Calculated properties

Ba$_{2}$TiMnO$_{6}$ (Fm-3m, No. 225), same cell size and shape as Ba$_{2}$ZrMnO$_{6}$ | DFT-HSE06 | maximum local spin moment 2.898 μ_B
GdCuOSe (P4/nmm, No. 129), uniaxial strain ∥ [100]: +2.25%, transverse dimensions constant | DFT-r2SCAN | maximum local spin moment 6.913 μ_B | E(ε) − E(0) 4.703 meV atom⁻¹ | σ$_{uniaxial}$ (tensile > 0) 3.933 GPa
TiNiIrSn (I-4m2, No. 119) | DFT-r2SCAN | maximum local spin moment 0.615 μ_B
VS2 (R-3m) | DFT-HSE06 | maximum local spin moment 1.217 μ_B